| crystal | symmetry | theory | result |
|---|---|---|---|
| CaCu5-type YCu₅ | - | r²SCAN | maximum zone-center phonon frequency without the nonanalytic correction 265 cm^-1; min. optical phonon freq. 51 cm^-1; Y vibrational wavenumber (in phase with its own images) 115 cm^-1 |
| Mo₂CoP₃ | P6₃/mmc, hexagonal | r²SCAN | maximum zone-center phonon frequency without the nonanalytic correction 414 cm^-1; min. optical phonon freq. 91 cm^-1; phonon ω_rms 284 cm^-1 |
| ScNiOsH6 | F-43m | r²SCAN | maximum zone-center phonon frequency without the nonanalytic correction 2103 cm^-1; min. optical phonon freq. -335 cm^-1 |
| Na₅Ir₂HF₁₂ | P1, triclinic | r²SCAN | maximum zone-center phonon frequency without the nonanalytic correction 1377 cm^-1; position of the strongest IR band 1377 cm^-1; ratio of strongest-line to total infrared intensity (I_max/I_tot) 51 %; band strength A of the most intense infrared absorption 4487 km/mol per formula unit; total IR intensity per unit volume 34.67 km/mol per Å³ |
| Cs2ThCl6 | Fm-3m | r²SCAN+rVV10 | maximum zone-center phonon frequency without the nonanalytic correction 308 cm^-1; phonon frequency ω of the strongest Raman-active mode with 120 < ω < 400 cm⁻¹ 124 cm^-1; dS/dΩ of the strongest Raman line within 120–400 cm⁻¹ 238.2 10⁻⁹ per cm and steradian; Raman efficiency summed over all non-longitudinal modes between 120 and 400 cm⁻¹ 336.6 10⁻⁹ per cm and steradian; integrated intensity of the strongest Raman peak between 120 and 400 cm⁻¹ relative to the whole spectrum 71 % |
| LiYW₂O₈ | I4̄, tetragonal | r²SCAN | maximum zone-center phonon frequency without the nonanalytic correction 923 cm^-1 |
| KNaRhH₅ | Cm, monoclinic | r²SCAN | maximum zone-center phonon frequency without the nonanalytic correction 1881 cm^-1; position of the strongest IR band 1200 cm^-1; ratio of strongest-line to total infrared intensity (I_max/I_tot) 52 %; band strength A of the most intense infrared absorption 7560 km/mol per formula unit; total IR intensity per unit volume 136.47 km/mol per Å³ |
| AlAsO₄ | I4̄, tetragonal | r²SCAN | maximum zone-center phonon frequency without the nonanalytic correction 980 cm^-1; phonon frequency ω of the strongest Raman-active mode with 120 < ω < 400 cm⁻¹ 359 cm^-1; dS/dΩ of the strongest Raman line within 120–400 cm⁻¹ 101.6 10⁻⁹ per cm and steradian; Raman efficiency summed over all non-longitudinal modes between 120 and 400 cm⁻¹ 141.3 10⁻⁹ per cm and steradian; integrated intensity of the strongest Raman peak between 120 and 400 cm⁻¹ relative to the whole spectrum 50 % |